With r²SCAN+D3(BJ), we obtain for TaZrS₄ (Cm) a Ta-site bond length averaged over the 6 nearest neighbours of 2.480 angstrom.

Calculations on TaSn3Se8 (P2/m) with r²SCAN+D3(BJ) yield a Ta-site bond length averaged over the 6 nearest neighbours of 2.604 angstrom.

With r2SCAN, we obtain for ScTaO4 (P21/c) a Ta-site bond length averaged over the 6 nearest neighbours of 1.988 angstrom.

With PBEsol, we obtain for TaSrO₂ (C2/m) a Ta-site bond length averaged over the 6 nearest neighbours of 2.204 angstrom.

Calculations on CdTa₂Cl₆ (C2/m) with rVV10 yield a Ta-site bond length averaged over the 6 nearest neighbours of 2.521 angstrom.

Calculations on TaScSrBaO₆ (Cm) with r2SCAN yield a Ta-site bond length averaged over the 6 nearest neighbours of 1.992 angstrom.

With r²SCAN+rVV10, we obtain for MnTaTe₄ (P2/m) a Ta-site bond length averaged over the 6 nearest neighbours of 2.784 angstrom.

With r2SCAN, we obtain for TaLiF₆ (C2/m) a Ta-site bond length averaged over the 6 nearest neighbours of 1.905 angstrom.